DFT results

[strained cells' stresses (r2SCAN+rVV10)] LiGaS2 (lithium gallium disulfide) (Pna2_1): longitudinal modulus used as AMSET input = 81 GPa
[DFT-r2SCAN] Sr3Zn3Al2 (Cmcm): shear modulus G = 23 GPa, elastic modulus = 57 GPa